First-principles data

RPBE//r²SCAN+rVV10 predicts that the reaction Hf* + 4 Cl* + TMEDA(g) → Hf vacancy + HfCl4(TMEDA)(g) (TMEDA = tetramethylethylenediamine) at a top Hf atom (originally bonded to 4 O and 3 Cl) on chlorinated monoclinic HfO2(-111), with 9.2 Cl per nm² (1.31 nm² cell) (remark: not checked against measurements; includes the strain of a crowded layer; may include a rearrangement of the surface) has an overall reaction energy per atom removed of -3.05 eV.
rev-vdW-DF2//r²SCAN+rVV10 predicts that the reaction Al* + 3 F* + HCl(g) → Al vacancy + AlF2Cl(g) + HF(g) at a top Al atom (originally bonded to 5 F) on (01-12) surface of α-AlF3 at its pentacoordinate site (lateral cell area of 1.92 nm²) (remark: r2SCAN+rVV10 missed its lab check on which materials etch) has an overall reaction energy per atom removed of 4.99 eV.
rev-vdW-DF2//r²SCAN+rVV10 predicts that the reaction In* + 3 F* + 2 SiBr4(g) → In vacancy + InFBr2(g) + 2 SiFBr3(g) at a top In atom (originally bonded to 6 F) on (01-12) InF3 (lateral cell area of 1.17 nm²) (remark: r2SCAN+rVV10 missed its lab check on which materials etch) has an overall reaction energy per atom removed of 1.69 eV.
r²SCAN+rVV10 gives the reaction Hf* + 4 F* + 2 pyridine(g) → Hf vacancy + HfF4(py)2(g) (py = pyridine) at a top Hf atom (originally bonded to 6 F) on HfF4(100) (1.52 nm² cell) (remark: not checked against measurements) an overall reaction energy per atom removed of 1.37 eV.
HSE06-D3(BJ)//r²SCAN+rVV10 predicts that the reaction Ga* + 3 F* + 2 Hacac(g) → Ga vacancy + GaF(acac)2(g) + 2 HF(g) at a top Ga atom (originally bonded to 5 F) on fivefold site of GaF3(01-12) (lateral cell area of 2.01 nm²) (remark: r2SCAN+rVV10 missed its lab check on which materials etch) has an overall reaction energy per atom removed of 3.17 eV.
r²SCAN+rVV10 predicts that the reaction Zn* + 2 F* + 2 CH4(g) → Zn vacancy + Zn(CH3)2(g) + 2 HF(g) at a top Zn atom (originally bonded to 4 F and 1 O) on fluorine-passivated wurtzite ZnO(10-10) with 11.9 fluorine atoms per nm² (lateral cell area of 1.34 nm²) (remark: this method missed its lab check on which materials etch; the surface is metastable, as it has a lower form) has an overall reaction energy per atom removed of 4.56 eV.
r²SCAN+rVV10 predicts that the reaction Al* + 3 F* + 2 SiI4(g) → Al vacancy + AlFI2(g) + 2 SiFI3(g) at a top Al atom (originally bonded to 3 F and 3 O) on fluorinated α-Al2O3(0001) with 10.2×10¹⁴ F/cm² (rebuilt surface, 1.37 nm² simulation cell) (remark: this method missed its lab check on which materials etch; the starting site has a lower form; the surface has many rebuilt forms, and lower ones may exist) has an overall reaction energy per atom removed of 4.23 eV.
HSE06-D3(BJ)//r²SCAN+rVV10 gives the etch reaction YF3(s) + H2(g) → YHF2(g) + HF(g) of bulk YF3 [Pnma] (remark: only r2SCAN+rVV10 has a lab check's verdict) an overall reaction energy per atom removed of 6.74 eV.
HSE06-D3(BJ)//r²SCAN+rVV10 gives the reaction Ni* + 2 Cl* + 2 CO(g) → Ni vacancy + NiCl2(CO)2(g) at a top Ni atom (originally bonded to 5 Cl) on NiCl2(10-14) (1.44 nm² cell) (remark: not checked against measurements) an overall reaction energy per atom removed of 1.86 eV.
HSE06-D3(BJ)//r²SCAN+rVV10 gives the reaction Zr* + 4 F* + 4 Hacac(g) → Zr vacancy + Zr(acac)4(g) + 4 HF(g) at a top Zr atom (originally bonded to already come out onto the surface, 6.4 Å from its site, and has 6 F) on m-ZrO2(-111) fluorinated to 18.0 F per nm² (rebuilt surface, 1.33 nm² simulation cell) (remark: r2SCAN+rVV10 missed its lab check on which materials etch; the surface has many rebuilt forms, and lower ones may exist; the surface is metastable, as it has a lower form) an overall reaction energy per atom removed of 2.63 eV.
HSE06-D3(BJ)//r²SCAN+rVV10 predicts that the etch reaction SnF4(s) + 2 HNMe2(g) → SnF2(NMe2)2(g) + 2 HF(g) of SnF4 (bulk) [I4/mmm] (remark: only r2SCAN+rVV10 has a lab check's verdict) has an overall reaction energy per atom removed of 2.42 eV.
RPBE//r²SCAN+rVV10 gives the reaction In* + 3 F* + 2 Hhfac(g) → In vacancy + InF(hfac)2(g) + 2 HF(g) at a top In atom (originally bonded to 3 O and 3 F) on fluorinated (111) facet of bixbyite In2O3 carrying 3.4 F per square nanometre (lateral cell area of 1.78 nm²) (remark: r2SCAN+rVV10 missed its lab check on which materials etch) an overall reaction energy per atom removed of 3.20 eV.